Calculated properties

Ag1 B1 Hg2 S1 Se3 [Pmn21] by B3PW91 (remark: doubtful: it includes the strain energy of another functional's geometry) => ΔE_mix vs. Pmn21 AgHg2BS4 and Pmn21 AgHg2BSe4 -5.912 meV per atom